[GFN1-xTB (tight binding)] AlB4N2P3 [R3m]: density of states within about 0.2 eV of the Fermi level = 0.089 states/eV per atom
[HSE06] MoS6SnV [P3m1, trigonal], at 1 gigapascals: density of states within about 0.2 eV of the Fermi level = 0.108 states/eV per atom, spin polarisation near the Fermi level = 30.41 %, largest spin moment on one atom = 1.215 μB
[PBEsol] Mn2Sc [Fd-3m, cubic] (remark: doubtful): density of states within about 0.2 eV of the Fermi level = 1.276 states/eV per atom, largest spin moment on one atom = 0.172 μB
[PBEsol+SOC] Sr2Co3Sb4 [P-4m2]: density of states within about 0.2 eV of the Fermi level = 0.759 states/eV per atom, largest spin moment on one atom = 0.815 μB, largest orbital moment on one atom, in size = 0.071 μB
[r2SCAN] CoFePt5 [R3m, rhombohedral], uniaxial [0001] strain of +1%: density of states within about 0.2 eV of the Fermi level = 0.809 states/eV per atom, spin polarisation near the Fermi level = -30.28 %, largest spin moment on one atom = 3.213 μB
[HSE06] AlAu6La2 [P-3m1, trigonal], uniaxial [0001] strain of +1.6%: density of states within about 0.2 eV of the Fermi level = 0.371 states/eV per atom, uniaxial stress, positive in tension = 0.961 GPa
[PBEsol+D3(BJ)] CuAuSn [I4/mmm]: density of states within about 0.2 eV of the Fermi level = 0.300 states/eV per atom
[AM05] gamma′-AlNi3 [Pm-3m, cubic], uniaxial [111] strain of +1.6% (remark: doubtful: the smearing may have much effect on the result): density of states within about 0.2 eV of the Fermi level = 1.183 states/eV per atom
[HSE06] C54 Ge2Ti [Fddd, orthorhombic], +1% (010) biaxial strain: density of states within about 0.2 eV of the Fermi level = 0.281 states/eV per atom, energy relative to the unstrained cell = 3.443 meV/atom, mean in-plane stress, positive in tension = 3.562 GPa
[v2-sregTM] C2GeMn4Sc2Si [Amm2, orthorhombic]: density of states within about 0.2 eV of the Fermi level = 0.490 states/eV per atom, spin polarisation near the Fermi level = 0.79 %, largest spin moment on one atom = 1.634 μB
[PBEsol] PtBiSe [Pmn21], +1.5% shear strain between [001] and [100]: density of states within about 0.2 eV of the Fermi level = 0.534 states/eV per atom, energy relative to the unstrained cell = 0.399 meV/atom, shear stress = 0.359 GPa
[PBEsol] BaAlGe [P-6m2]: density of states within about 0.2 eV of the Fermi level = 0.565 states/eV per atom, mean Fermi velocity = 4.356 10⁵ m/s
[LDA] AuPb4Pt3Sr2 [P-4m2, tetragonal]: density of states within about 0.2 eV of the Fermi level = 0.509 states/eV per atom
[rev-vdW-DF2] HfSe3 [P21/m], -2% biaxial strain in the (001) plane: density of states within about 0.2 eV of the Fermi level = 0.204 states/eV per atom, energy relative to the unstrained cell = 7.503 meV/atom, mean in-plane stress, positive in tension = -2.421 GPa
[rev-vdW-DF2] TiSnPtTe6 [Cm], -3.6% biaxial strain in the (010) plane, other dimensions held: density of states within about 0.2 eV of the Fermi level = 0.379 states/eV per atom, energy relative to the unstrained cell = 20.44 meV/atom, mean in-plane stress, positive in tension = -3.667 GPa
[r2SCAN] AgAlCo [P3m1, trigonal]: density of states within about 0.2 eV of the Fermi level = 0.514 states/eV per atom, spin polarisation near the Fermi level = -38.47 %, largest spin moment on one atom = 2.088 μB
[r2SCAN] GeHf3O [Cmcm, orthorhombic], under uniaxial strain of +2.4% in the [100] direction, other dimensions fixed: density of states within about 0.2 eV of the Fermi level = 0.293 states/eV per atom, energy relative to the unstrained cell = 7.012 meV/atom, uniaxial stress, positive in tension = 5.873 GPa
[PBEsol] Fe5Ga2Ge [I4/mmm, tetragonal], cell parameters taken from Fe5Si2Ge: density of states within about 0.2 eV of the Fermi level = 0.855 states/eV per atom, spin polarisation near the Fermi level = -34.94 %, largest spin moment on one atom = 2.189 μB
[r2SCAN] Zn5S2Se2Te [P-1]: density of states within about 0.2 eV of the Fermi level = 0.092 states/eV per atom
[HSE06] TiWMn4 [F-43m]: density of states within about 0.2 eV of the Fermi level = 0.669 states/eV per atom
[r²SCAN+SOC] Ca2RuIrO6 [C2/m]: density of states within about 0.2 eV of the Fermi level = 0.379 states/eV per atom, largest spin moment on one atom = 1.408 μB, largest orbital moment on one atom, in size = 0.152 μB
[TM] Sc4P3S [Cmmm], -0.8% biaxial strain in the (100) plane: density of states within about 0.2 eV of the Fermi level = 0.213 states/eV per atom
[HSE06] NTi6Y2 [P-3m1, trigonal], at 3 gigapascals: density of states within about 0.2 eV of the Fermi level = 0.598 states/eV per atom
[r2SCAN] Ir2V [Cmcm, orthorhombic]: density of states within about 0.2 eV of the Fermi level = 0.903 states/eV per atom